Simulation summary

We ran r²SCAN+rVV10 on the neutral Ag vacancy in AgAl3As2Te2 [P-4m2, No. 115] and found that its total magnetic moment difference (cell with one vacancy minus perfect cell) is 0.00 μ_B.
We ran r²SCAN+rVV10 on a neutral Cd vacancy in Na2CdS2 [P3m1] and found that its total magnetic moment difference (cell with one vacancy minus perfect cell) is 0.00 μ_B.
We ran r2SCAN on the neutral N vacancy in ScTi4N6 [Cmcm, No. 63] and found that its total magnetic moment difference (cell with one vacancy minus perfect cell) is 0.00 μ_B.
When a neutral O vacancy in perovskite YTiO3 [Pnma] is calculated with r2SCAN, the total magnetic moment difference (cell with one vacancy minus perfect cell) is 0.00 μ_B.
We ran r²SCAN+rVV10 on the neutral W vacancy in tungsten hexaazide [P-3, No. 147] and found that its total magnetic moment difference (cell with one vacancy minus perfect cell) is 0.00 μ_B.
When a neutral O vacancy in FeB2O4 [P21/c] is calculated with r2SCAN, the total magnetic moment difference (cell with one vacancy minus perfect cell) is 0.00 μ_B.
We ran r²SCAN+rVV10 on a neutral Se vacancy in Li2HfSe2S [Immm] (remark: unsure) and found that its total magnetic moment difference (cell with one vacancy minus perfect cell) is 0.00 μ_B.
When the neutral Sb vacancy in SnSb2Te4 [R-3m, No. 166] is calculated with r²SCAN+rVV10, the total magnetic moment difference (cell with one vacancy minus perfect cell) is 0.00 μ_B.
When the neutral Se vacancy in MgHg2CdSe4 [I-42m, No. 121] is calculated with r²SCAN+rVV10, the total magnetic moment difference (cell with one vacancy minus perfect cell) is 0.00 μ_B.
We ran r2SCAN on the neutral Ga vacancy in Na2Pt3Ga5 [Ibam, No. 72] and found that its total magnetic moment difference (cell with one vacancy minus perfect cell) is 0.00 μ_B.
When the neutral S vacancy in Sc2SeS2 [Fddd, No. 70] is calculated with r2SCAN, the total magnetic moment difference (cell with one vacancy minus perfect cell) is 0.00 μ_B.
We ran r2SCAN on the neutral O vacancy in magnesium zirconate [R3c, No. 161] and found that its total magnetic moment difference (cell with one vacancy minus perfect cell) is 0.00 μ_B.
When the neutral N vacancy in Zn2SnSiN4 [Pmn21, No. 31] is calculated with r²SCAN+rVV10 (remark: unsure), the total magnetic moment difference (cell with one vacancy minus perfect cell) is 0.00 μ_B.
We ran r2SCAN on a neutral O vacancy in Ba4HfTi3O12 [I4mm] (remark: unsure) and found that its total magnetic moment difference (cell with one vacancy minus perfect cell) is 0.00 μ_B.
When a neutral Sn vacancy in BaAu4Sn12 [Im-3] is calculated with r2SCAN, the total magnetic moment difference (cell with one vacancy minus perfect cell) is 0.00 μ_B.
We ran r2SCAN on a neutral Zr vacancy in ZrFeCo [Imma] and found that its total magnetic moment difference (cell with one vacancy minus perfect cell) is 2.2 μ_B.
When a neutral Te vacancy in HgIn4Te3 [P2/c] is calculated with r²SCAN+rVV10, the total magnetic moment difference (cell with one vacancy minus perfect cell) is 0.00 μ_B.
We ran r2SCAN on the neutral S vacancy in Rb3GeS3 [C2/m, No. 12] and found that its total magnetic moment difference (cell with one vacancy minus perfect cell) is 0.00 μ_B.
We ran r2SCAN on the neutral Te vacancy in K3BiTe3 [P213, No. 198] and found that its total magnetic moment difference (cell with one vacancy minus perfect cell) is 0.00 μ_B.
We ran r2SCAN on a neutral Al vacancy in Ga7AlAs8 [F-43m] and found that its total magnetic moment difference (cell with one vacancy minus perfect cell) is 0.00 μ_B.
We ran r2SCAN on the neutral Se vacancy in copper cadmium tin selenide [Pmn21, No. 31] and found that its total magnetic moment difference (cell with one vacancy minus perfect cell) is 0.00 μ_B.
We ran HSE06 on the neutral O vacancy in NaErGeO4 [Pnma, No. 62] (remark: 4f moments left out) and found that its total magnetic moment difference (cell with one vacancy minus perfect cell) is 0.00 μ_B.
We ran r²SCAN+U on the neutral O vacancy in lanthanum nickel manganite [P21/c, No. 14] and found that its total magnetic moment difference (cell with one vacancy minus perfect cell) is 0.00 μ_B.
We ran r²SCAN+rVV10 on the neutral O vacancy in orthorhombic perovskite terbium cobaltite (remark: 4f moments left out) and found that its total magnetic moment difference (cell with one vacancy minus perfect cell) is 6 μ_B.
We ran r²SCAN+U on the neutral Mn vacancy in cubic potassium hexafluoromanganate(IV) and found that its total magnetic moment difference (cell with one vacancy minus perfect cell) is 7 μ_B.
When the neutral S vacancy in Zn2SiS4 [I-42m, No. 121] is calculated with r2SCAN, the total magnetic moment difference (cell with one vacancy minus perfect cell) is 0.00 μ_B.
When the neutral O vacancy in MgMnTi2O6 [R3, No. 146] is calculated with r²SCAN+U, the total magnetic moment difference (cell with one vacancy minus perfect cell) is 0.00 μ_B.
When the neutral Ag vacancy in Ag2HgGeS4 [Pc, No. 7] is calculated with r²SCAN+rVV10, the total magnetic moment difference (cell with one vacancy minus perfect cell) is 0.00 μ_B.
We ran r2SCAN on the neutral Rh vacancy in ScHfRh2 [Fm-3m, No. 225] and found that its total magnetic moment difference (cell with one vacancy minus perfect cell) is 0.00 μ_B.
We ran r2SCAN on the neutral Al vacancy in V12Al3C8 [P63/mcm, No. 193] and found that its total magnetic moment difference (cell with one vacancy minus perfect cell) is 0.00 μ_B.
When the neutral N vacancy in La4TaN5 [I4, No. 79] is calculated with r2SCAN, the total magnetic moment difference (cell with one vacancy minus perfect cell) is 1.06 μ_B.
When the neutral Se vacancy in CdIn4As4Se [R3m, No. 160] is calculated with r2SCAN, the total magnetic moment difference (cell with one vacancy minus perfect cell) is 0.00 μ_B.